DFT results

Formula & Symmetry & Functional & Heat of formation [eV/atom] \\
\hline
CrW4Si3 & I4/mcm & r²SCAN & -0.20 \\